Simulation summary

HSE gives lead incorporated on the aluminum sublattice (Pb$_{\mathrm{Al}}$) (site 2 of 5) in tetragonal Al$_7$La$_2$Mg in P$\bar{4}$m2, No. 115 (1 of 28 replaced) a substitutional energy of 0.99 eV.
BEEF-vdW gives mercury incorporated on the indium sublattice (Hg$_{\mathrm{In}}$) (site 1 of 3) in monoclinic GaIn$_6$Sb$_7$ in C2/m, No. 12 (1 of 18 replaced) (remark: doubtful: it includes the strain energy of another functional's geometry) a substitutional energy of 0.47 eV.
PET-OMat-S (machine-learned potential) predicts that rhenium incorporated on the tungsten sublattice (Re$_{\mathrm{W}}$) (next to 3 Mo, 4 Ta and 7 W) in rhombohedral MoW$_4$Ta$_2$ in R$\bar{3}$m, No. 166 (1 of 16 replaced) has a substitutional energy of -0.43 eV.
PET-MAD-S 1.6 (machine-learned potential) predicts that phosphorus incorporated on the selenium sublattice (P$_{\mathrm{Se}}$) (site 1 of 3) in monoclinic ordered Sc$_2$S$_{0.5}$Se$_{2.5}$ in C2/m, No. 12 (1 of 15 replaced) has a substitutional energy of 1.62 eV.
r²SCAN+D3(BJ) predicts that bismuth incorporated on the tin sublattice (Bi$_{\mathrm{Sn}}$) (site 1 of 2) in orthorhombic Sn$_4$ZrHf$_2$Au$_4$ in Fmm2, No. 42 (1 of 12 replaced) has a substitutional energy of 1.07 eV.
r²SCAN+rVV10 gives silver incorporated on the palladium sublattice (Ag$_{\mathrm{Pd}}$) in rhombohedral Sn$_3$Au$_2$Pd in R$\bar{3}$c, No. 167 (1 of 4 replaced) a substitutional energy of 1.16 eV.
SevenNet-0 (machine-learned potential) predicts that In substituting for Ga (next to 6 Ga, 6 Pd and 1 Pt) in PtPd3Ga4 in R3 (1 in 16) has a substitutional energy of 0.52 eV.
HSE gives phosphorus incorporated on the oxygen sublattice (P$_{\mathrm{O}}$) (2-fold site) in rhombohedral Hf$_2$BiNaO$_6$ in R3, No. 146 (1 of 18 replaced) (remark: doubtful) a substitutional energy of 6.23 eV.
r²SCAN gives platinum incorporated on the nickel sublattice (Pt$_{\mathrm{Ni}}$) in tetragonal NiHf$_4$Si in I422, No. 97 (1 of 4 replaced) a substitutional energy of -1.36 eV.
GGA-PBEsol predicts that nickel incorporated on the platinum sublattice (Ni$_{\mathrm{Pt}}$) (next to 5 Ag and 3 Pt) in orthorhombic Ag$_5$Pt$_5$Sr$_2$ in Pmmm, No. 47 (1 of 10 replaced) has a substitutional energy of 0.74 eV.
r²SCAN gives molybdenum incorporated on the gallium sublattice (Mo$_{\mathrm{Ga}}$) in 2H-GaAs (1 of 18 replaced) a substitutional energy of 2.83 eV.
r²SCAN+D3(BJ) gives Lu substituting for Sc in ScHCl in R-3m (1 in 8) a substitutional energy of 0.03 eV.